the gas-phase dissociative electron attachment e⁻ + HfFCl2 → HfCl2 + F⁻ | ωB97M-V//ωB97X-D3(BJ) (remark: not checked against measurements) | 0 K thermochemical limit for the reaction 3.31 eV
gas-phase ion-pair formation e⁻ + Sn(OtBu) → Sn⁻ + OtBu⁺ (rearranged) + e⁻ | CCSD(T)//ωB97X-D3(BJ) (remark: not checked against measurements) | 0 K thermochemical limit for the reaction 8.00 eV
gas-phase dissociative ionization e⁻ + BMe(AsH3) → BMe⁺ + AsH3 + 2 e⁻ | CCSD(T)//ωB97X-D3(BJ) (remark: not checked against measurements; a ground state's spin is unsure) | 0 K thermochemical limit for the reaction 8.87 eV
the gas-phase ion-pair formation e⁻ + NEt3 → NEt2⁺ (rearranged) + C2H5⁻ + e⁻, parent molecule: triethylamine | PBE0-D3(BJ)//ωB97X-D3(BJ) (remark: not checked against measurements) | 0 K thermochemical limit for the reaction 8.52 eV
gas-phase dissociative electron attachment e⁻ + Ru(tBu-dad) → Ru⁻ + tBu-dad, tBu-dad: 1,4-di-tert-butyl-1,4-diazabutadiene | r²SCAN-D4//ωB97X-D3(BJ) (remark: not checked against measurements; a ground state's spin is unsure; an atom's spin-orbit lowering may be too small) | 0 K thermochemical limit for the reaction 1.92 eV
the gas-phase dissociative electron attachment e⁻ + SiCl3(NMe2) → SiCl3 + NMe2⁻ | r²SCAN-D4//ωB97X-D3(BJ) (remark: not checked against measurements) | 0 K thermochemical limit for the reaction 3.37 eV
gas-phase electron–TiF₂(NH₂) collision process yielding the TiF(NH₂)⁺ fragment ion, a neutral F atom and 2 free electrons | PBE0-D3(BJ)//ωB97X-D3(BJ) (remark: not checked against measurements) | 0 K thermochemical limit for the reaction 13.38 eV
the gas-phase dissociative ionization e⁻ + CpH → C5H5⁺ (SMILES [C]1=CCC=C1) + H + 2 e⁻, parent molecule: cyclopentadiene | CCSD(T)//ωB97X-D3(BJ) | 0 K thermochemical limit for the reaction 13.08 eV
gas-phase DEA channel Zn(OAc)₂ + e⁻ → Zn(OAc)⁻ (rearranged) + OAc | B2GP-PLYP-D3(BJ)//ωB97X-D3(BJ) (remark: not checked against measurements) | 0 K thermochemical limit for the reaction 2.62 eV
gas-phase ion-pair formation e⁻ + HfCpF2 → HfCpF⁺ + F⁻ + e⁻ | r²SCAN-D4//ωB97X-D3(BJ) (remark: not checked against measurements) | 0 K thermochemical limit for the reaction 10.02 eV
the gas-phase dissociative electron attachment e⁻ + TeH(SiH3) → Te(SiH3)⁻ + H | B2GP-PLYP-D3(BJ)//ωB97X-D3(BJ) (remark: not checked against measurements) | 0 K thermochemical limit for the reaction 0.32 eV
I⁻ + AuI⁺ ion-pair channel of gas-phase AuI₂ under electron impact | r²SCAN-D4//ωB97X-D3(BJ) (remark: not checked against measurements) | 0 K thermochemical limit for the reaction 8.36 eV
loss of F⁻ from SiHFBr₂ on gas-phase electron attachment to leave neutral SiHBr₂ | B2GP-PLYP-D3(BJ)//ωB97X-D3(BJ) (remark: not checked against measurements) | 0 K thermochemical limit for the reaction 3.08 eV
gas-phase dissociative ionization e⁻ + SiH3(OSiMe3) → SiH2(OSiMe3) + H⁺ + 2 e⁻ | r²SCAN-D4//ωB97X-D3(BJ) (remark: not checked against measurements) | 0 K thermochemical limit for the reaction 17.34 eV
the gas-phase dissociative ionization e⁻ + TeBr3 → TeBr2 + Br⁺ + 2 e⁻ | CCSD(T)//ωB97X-D3(BJ) (remark: not checked against measurements) | 0 K thermochemical limit for the reaction 12.66 eV
the gas-phase dissociative ionization e⁻ + CFClI2 → CFI2 + Cl⁺ + 2 e⁻ | ωB97M-V//ωB97X-D3(BJ) | 0 K thermochemical limit for the reaction 16.15 eV
gas-phase dissociative ionization e⁻ + SnMeF3 → SnF3⁺ + CH3 + 2 e⁻ | CCSD(T)//ωB97X-D3(BJ) (remark: not checked against measurements) | 0 K thermochemical limit for the reaction 13.22 eV
dissociative ionization of gaseous RhF₂(NH₂) by electron impact to give RhF₂ + NH₂⁺ + 2 e⁻ | B2GP-PLYP-D3(BJ)//ωB97X-D3(BJ) (remark: not checked against measurements; a ground state's spin is unsure) | 0 K thermochemical limit for the reaction 12.93 eV
gas-phase dissociative ionization e⁻ + BMeEt → BMe + C2H5⁺ + 2 e⁻ | PBE0-D3(BJ)//ωB97X-D3(BJ) (remark: not checked against measurements) | 0 K thermochemical limit for the reaction 11.44 eV
gas-phase dissociative electron attachment e⁻ + MoCl4(PMe3) → MoCl4⁻ + PMe3 | B2GP-PLYP-D3(BJ)//ωB97X-D3(BJ) (remark: not checked against measurements) | 0 K thermochemical limit for the reaction -1.06 eV
gas-phase dissociative electron attachment e⁻ + InMeBr2 → InMeBr⁻ + Br | CCSD(T)//ωB97X-D3(BJ) (remark: not checked against measurements) | 0 K thermochemical limit for the reaction 1.19 eV
the gas-phase dissociative ionization e⁻ + SnF2 → SnF⁺ + F + 2 e⁻ | r²SCAN-D4//ωB97X-D3(BJ) (remark: not checked against measurements) | 0 K thermochemical limit for the reaction 12.60 eV
gas-phase ion-pair formation e⁻ + Pd(acac) → Pd⁺ + acac⁻ + e⁻, acac: acetylacetonato | ωB97M-V//ωB97X-D3(BJ) (remark: not checked against measurements) | 0 K thermochemical limit for the reaction 7.96 eV
F⁻ + GeH₂Cl⁺ ion-pair channel of gas-phase GeH₂FCl under electron impact | PBE0-D3(BJ)//ωB97X-D3(BJ) (remark: not checked against measurements) | 0 K thermochemical limit for the reaction 10.01 eV
gas-phase reaction e + VI → I⁺ + V + 2e | CCSD(T)//ωB97X-D3(BJ) (remark: not checked against measurements; includes a large, rough spin-orbit shift; a ground state's spin is unsure) | 0 K thermochemical limit for the reaction 13.05 eV
gas-phase dissociative ionization e⁻ + SiCpH2 → SiH2 + Cp⁺ + 2 e⁻ | B2GP-PLYP-D3(BJ)//ωB97X-D3(BJ) (remark: not checked against measurements) | 0 K thermochemical limit for the reaction 10.31 eV
the gas-phase dissociative ionization e⁻ + RhF2(OH) → RhF2⁺ + OH + 2 e⁻ | PBE0-D3(BJ)//ωB97X-D3(BJ) (remark: not checked against measurements) | 0 K thermochemical limit for the reaction 12.67 eV
the gas-phase dissociative electron attachment e⁻ + Ge(allyl)Cl3 → GeCl3⁻ + allyl | B2GP-PLYP-D3(BJ)//ωB97X-D3(BJ) (remark: not checked against measurements) | 0 K thermochemical limit for the reaction -1.06 eV
loss of S⁻ from S₃ on gas-phase electron attachment to leave neutral S₂, parent molecule: trisulfur | r²SCAN-D4//ωB97X-D3(BJ) (remark: not checked against measurements) | 0 K thermochemical limit for the reaction 0.53 eV
the gas-phase ion-pair formation e⁻ + Mo(CO)3(CNMe) → Mo(CO)3⁺ + CNMe⁻ (as loosely held pieces) + e⁻, CNMe: methyl isocyanide | r²SCAN-D4//ωB97X-D3(BJ) (remark: not checked against measurements) | 0 K thermochemical limit for the reaction 10.20 eV
gas-phase dissociative electron attachment e⁻ + BH3(PMe3) → BH2(PMe3) + H⁻ | ωB97M-V//ωB97X-D3(BJ) (remark: not checked against measurements) | 0 K thermochemical limit for the reaction 3.22 eV
free-electron attachment to vapor-phase InF₃(CO) releasing one fluorine atom and leaving InF₂(CO)⁻ as a loosely bound adduct of its fragments | PBE0-D3(BJ)//ωB97X-D3(BJ) (remark: not checked against measurements) | 0 K thermochemical limit for the reaction 1.43 eV